crystal; space group; case; functional; remark; result
hydroxylated monoclinic HfO2(-111), with 2.3 terminal OH and 2.3 bridging OH per nm²; -; I atom (bonded to Hf of the surface) of intact adsorbed SiI4, coverage 0.76 per nm²; HSE06 ΔSCF on r2SCAN+rVV10 geometries; "not checked against measurements; partly dissociated, with a bond stretched by over 18%; at best metastable, as a reacted form is lower"; I 3d5/2 BE shift (reference: I attached to Si in SiI₄ vapor) -2.49 eV
bixbyite indium(III) oxide; Ia3̄; (Ga_In–Ga_In) defect complex, charge +1, spin 1/2, on the In site with 6 O at a mean 2.18 Å and the In site with 6 O at a mean 2.19 Å, about C1 symmetry, nucleus: In with 6 O at 2.09 to 2.32 Å, 4.85 Å from the atom with the most spin; r2SCAN on HSE06 geometries; the isotropic part lacks core polarization; "¹¹⁵In isotropic hyperfine constant -40.1 MHz; anisotropic ¹¹⁵In hyperfine interaction constant b (A∥ = a + 2b) 1.40 MHz"
amorphous InGaZnO4 with 6.9 OH per nm²; -; reaction O-H* + SnBr4 → O-SnBr3* + HBr (first ligand exchange), 1.16 nm² cell; HSE06-D3(BJ)//r2SCAN+rVV10; "not checked against measurements; one patch of a glass that a learned potential made"; "energy of adsorption of the unreacted species (exothermic taken as negative) -1.89 eV; energy of reaction ΔE_r at the most favourable site studied (reactants and products both separated) -0.59 eV"
O vacancy with added H near the amorphous HfO₂/amorphous In₂O₃ interface; -; depth in a-HfO₂ = 5.4 Å, relative to interface 1; hybrid DFT (HSE06); "one site in one model; the defect moves or rebonds away from this site; a lower structure may be missing; the passivant doesn't stay bonded at the defect; includes a wider rearrangement of the stack; not checked against measurements"; "binding energy E_b referenced to an isolated H atom, positive for a bound state, for the Fermi level at the valence band maximum of amorphous In₂O₃ 5.28 eV; binding energy with respect to atomic H (positive = exothermic binding) at E_F = E_V + E_g/2 of amorphous In₂O₃ 4.26 eV; dissociation energy for release of a free H atom, E_F = E_CBM of a-In₂O₃ 3.24 eV"
one Mg atom on a perfect GaSe monolayer without a substrate; -; -; r2SCAN+rVV10; "this method missed its lab check; a lower state that displaces an atom of the sheet isn't counted"; "−ΔE_ads at the most stable site, relative to the free atom 0.14 eV; formation energy at the most stable site, referenced to bulk Mg 1.68 eV"
single Co adatom at a type-A step edge (square microfacet) of Rh(111); -; -; DFT (PBEsol); -; "d(Rh)_min at the bottom of the step 2.39 angstrom; q_B at the foot of the step 0.32 e; Hirshfeld spin moment, absolute value, at the step's foot 2.06 μB"
bilayer of SnSSe (Se-Sn-S from the bottom) on SnSSe (S-Sn-Se from the bottom) in AbC AbC stacking; -; stacking sequence read from the bottom up, capital letters denote anions; rev-vdW-DF2; not checked against measurements; "valence band edge referenced to the upper vacuum level -6.455 eV; CBM energy referenced to the top-surface vacuum level -5.703 eV"
amorphous indium gallium zinc oxide with an atomic ratio of In:Ga:Zn = 3:2:1; -; "Ga atom (bonded to 5 O; to 6 O without the defect; 2.82 Å from the defect) at an O vacancy with one H 2.3 Å away (charge -1; as H on metal; the missing O was bonded to 2 In and 2 Ga; the metals nearest to the vacant site are In at 1.8 Å, Ga at 2.2 Å, In at 2.4 Å, Ga at 2.4 Å and In at 2.8 Å)"; DFT (r2SCAN); "such values missed their lab check; a learned potential made the glass; metals trap two of the electrons, and in HSE06 such forms are almost never as stable as charge +1"; "gallium-71 quadrupolar coupling C_Q 26.4 MHz; quadrupolar asymmetry parameter η_Q 0.15"
iridium monosilicide; Pnma; Nbᵢ; DFT (r2SCAN); "not checked against measurements; it pushes an atom of Ir off its site"; heat of solution of Nb from bulk niobium 2.14 eV
quartz (silica); P3₂21; (Mg_Si–Liᵢ) defect complex, charge +1, spin 1, about C2 symmetry, nucleus: Li with 4 O at 1.89 to 2.04 Å and 1 Mg at 2.58 Å, part of the defect, 4.06 Å from the atom with the most spin; DD-PBE0 on HSE06 geometries; the ground state is unsure; "isotropic HFCC of ⁷Li -0.09 MHz; anisotropic ⁷Li hyperfine constant b (A∥ = a + 2b) 0.32 MHz; ⁷Li quadrupole coupling constant (QCC) -0.15 MHz; spin-up minus spin-down electron count in the atom's Voronoi cell 0.000 electrons"
R3m phase of InGaZnO₄ with antimony impurities occupying 4% of the indium lattice sites (4.9×10²⁰ per cm³); -; crystalline, separate Ga and Zn layers, periodic dopants (q = 0), undoped r2SCAN cell, w/o SOC; LAK on r2SCAN geometries; not checked against measurements; "calculated mean energy of the Sb s level in the gap above the valence band edge 1.64 eV; calculated bottom of the Sb s in-gap level, above E_VBM 1.58 eV; calculated top of the Sb s level in the gap above the valence band edge 1.67 eV; occupancy of the Sb s gap level 100 %; antimony share of the antimony s level in the band gap 31 %"
charge-compensated Pr-doped tetragonal Hf₀.₅Zr₀.₅O₂ (P42/nmc) with Pr on 6.25% of cation sites and vacancies on 1.56% of O sites; -; relaxed lattice parameters and positions (zero stress), one Hf₁₅Zr₁₅Pr₂O₆₃ SQS, no configurational averaging; r2SCAN+rVV10; "not checked against measurements; the tetragonal cell is distorted, and is tetragonal only on average"; "shortest pseudocubic lattice parameter 5.102 angstrom; b_pc (a_pc ≤ b_pc ≤ c_pc) 5.109 angstrom; long-axis lattice parameter of the pseudocubic cell 5.205 angstrom"
rutile tin dioxide; -; Beᵢ diffusion, path: the lowest for long-range travel along one line, charge +2; hybrid DFT (HSE06); not checked against measurements; "migration energy ΔE_m 0.77 eV; activation volume for migration (positive when the barrier increases with pressure) 0.6 Å³; rate of change of the diffusion barrier with equibiaxial tensile strain in the (001) plane -48 meV/%; lower limit over orientations of the slope of hopping barrier versus tensile strain, uniaxial loading along [100] -23 meV/%; maximum strain derivative of the migration barrier over orientations, uniaxial stress along [100] (tensile strain positive) 3 meV/%"
4H-silicon carbide; P6₃mc; (Mg_Si–Cᵢ) defect complex, Si site with quasi-cubic stacking, spin magnetic moments of 0 μB in the +2 charge state and 1 μB in the +1 charge state, with the +1 state in a metastable atomic configuration; DFT (r2SCAN); the same atoms are lower as another defect; "ΔQ (+2/+1) 1.23 amu^½ Å; maximum displacement of any atom between the q = +2 and q = +1 geometries 0.16 angstrom"
La:Hf₀.₇₅Zr₀.₂₅O₂ in the antipolar Pbca phase, 6.25 cation% La, with compensating V_O on 1.56% of O sites; -; relaxed lattice parameters and positions (zero stress), one Hf₂₃Zr₇La₂O₆₃ SQS, no configurational averaging; r2SCAN+rVV10; not checked against measurements; energy above the polar orthorhombic phase (Pca2_1) -10.8 meV per formula unit
In replacing one Si atom near the interface of the Si₄O₅N₂/Si(001) stack after H addition; -; 3.4 Å from interface 1 on the Si side; HISS; "one site in one model; not checked against measurements"; "binding energy with respect to atomic H (positive = exothermic binding), q = 0 → 0 2.75 eV; hydrogen binding energy referenced to the free atom for a Fermi level at the silicon valence band edge (positive when bound) 2.75 eV; dissociation energy to release a free H atom with the Fermi level at midgap of Si (positive if bound) 2.28 eV; energy gained on binding a free hydrogen atom when the Fermi level lies at the conduction band minimum of silicon 1.57 eV"
bare Ge(100), with buckled dimers (p(2×2)); -; reaction ZrCl4 → ZrCl3* + Cl* (dissociative adsorption), 1.28 nm² cell; r2SCAN+rVV10; not checked against measurements; "precursor-state adsorption energy before reaction (negative = bound) -1.18 eV; energy change on going from the separated reactants to the product -1.01 eV; reaction energy ΔE, separated reactants → product, at the most favorable site found -1.14 eV"
amorphous In-Ga-Zn oxide (In:Ga:Zn = 2:3:1); -; mean spectrum of 8 random O atoms, defect-free, quenched sample 6, 1 eV broadening, energy scale calibrated to ZnO's measured peak; r2SCAN with half a core hole; "not checked against measurements; a learned potential made the glass"; "O K-edge σ_abs at peak 1 of 2 1.07 Mb; O K-edge XANES peak height (absolute cross section, 2nd of 2 peaks) 0.93 Mb"
c-silicon; -; (In_Si–Te_Si) defect complex, S = 1/2 center, net charge 0, symmetry ~C3v; DD-PBE0 on HSE06 geometries; the cell is far too small for this state; "spin population summed over all In atoms 0.01 electrons; spin population summed over all Si atoms 0.96 electrons; spin population summed over all Te atoms 0.03 electrons"
interstitial O near the a-HfO₂/a-InGaZnO₄ interface; -; z = 4.5 Å into a-InGaZnO₄ (z = 0 at interface 2), nearest bonded atoms 2 O at q = +2, 1 In and 2 Zn at q = -2; hybrid DFT (HSE06); "one site in one model; the glass itself may hold the carrier; not converged with the cell's size; this method missed its lab check; includes rebonding"; ΔQ (+2/+1) 10.3 amu^½ Å
monoclinic zirconium dioxide; -; (Al_Zr–Va_O) defect complex, charge 0, spin 1/2, on the O site with 3 Zr at a mean 2.09 Å, about C1 symmetry, nucleus: O with 1 Al at 1.85 Å and 2 Zr at 2.05 to 2.17 Å, 4.1 Å from the atom with the most spin; DD-PBE0 on HSE06 geometries; -; "a_iso(¹⁷O) -7.99 MHz; anisotropic ¹⁷O hyperfine coupling constant b (A∥ = a + 2b) -1.11 MHz; ¹⁷O NQCC -1.35 MHz; spin-up minus spin-down electron count in the atom's Voronoi cell 0.021 electrons"
ordered In₀.₂₅Al₀.₇₅As; P4̄3m; Be_Al, ordered alloy, at the chemical-potential limit that minimizes the defect formation energy, μ_Be = -0.1 eV and μ_Al = -0.94 eV referenced to the elements; r2SCAN with HSE06 band edges + a hydrogenic model with r2SCAN's band mass; not checked against measurements; ΔE_f(q = 0) with the Fermi energy at the VBM 0.98 eV
reaction Al(EtCp)I2* → AlI2* + (EtCp)* on Al/Ir-terminated IrAl(110); -; -; RPBE//rev-vdW-DF2; further bonds break past the saddle; saddle-point energy with respect to the gaseous reactant -0.85 eV
titanium silicon carbide; P6₃/mmc; Pd_Ti, lowest-energy inequivalent site; RPBE on r2SCAN geometries; not checked against measurements; dissolution energy of Pd with elemental bulk Pd and Ti as reference states 2.85 eV